PBE+D3(BJ) predicts that a 2D sheet of h-gallium monotelluride (N = 3 layers) has a cleavage energy E_cl of 0.31 J/m^2.